Calculated properties

Within DFT-r2SCAN, Ni2ZnSi2 in P-3m1 is found to have a nickel 3d occupation number per atom of 9.0, a Ni 3d-band center vs. EF (occupied states) of -2.98 eV, a zinc 3d occupation number per atom of 10, a Zn 3d-band center vs. EF (occupied states) of -8.07 eV, a silicon 3p occupation number per atom of 3.1 and a Si 3p-band center vs. EF (occupied states) of -4.98 eV.
Within DFT-r2SCAN, HfZnAl in P63/mmc (remark: metallic, and in good metals electrons carry most of the heat) is found to have a ratio of bulk modulus to shear modulus of 1.38, a longitudinal sound velocity vL of 5.23 km/s, a S-wave velocity VS of 3.18 km/s, a mean sound speed of 3.51 km/s, a T_Debye of 407 K and a minimum lattice contribution to the thermal conductivity of 0.98 W/(m K).
The 99Ru Mössbauer resonance in Y2RuCuC in P4/mmm was studied in DFT-r2SCAN, where its Ru isomer shift δ (vs. Ru metal) equals 0.05 mm/s, its eQV_zz(Ru) equals -2.35 mm/s, its electric field gradient Vzz at Ru equals -30.4 ×10²¹ V/m² and its quadrupole asymmetry parameter for ruthenium equals 0.00.
SrMg2Pt in Cmcm was studied in DFT-r2SCAN, where its ⟨V_Bader⟩(Sr) equals 22.0 Å3, its ⟨V_Bader⟩(Mg) equals 13.9 Å3 and its ⟨V_Bader⟩(Pt) equals 49.9 Å3.
Within DFT-r2SCAN, SrCu4Sn12 in Im-3 is found to have a quadrupole asymmetry parameter for tin of 0.24.
Within DFT-r2SCAN, ordered Fe3Ga0.2Al0.8 in P4/mmm is found to have a rigidity modulus of 47.2 GPa, a Young's modulus E of 130 GPa, a negative ratio of transverse to axial strain of 0.37, a theoretical density of 6.98 g/cm³, an inverse volume compressibility of 171 GPa and a Ranganathan–Ostoja-Starzewski anisotropy index of 35.
Within DFT-HSE06, Rb2SrZn2Se4 in C2/m is found to have a computed energy band gap of 2.64 eV.
Within DFT-r2SCAN, Ni2IrGe in P4/mmm is found to have a ρλ along the worst axis of 18.1 ×10⁻¹⁶ Ω m² and a transport spin polarisation of 37 %.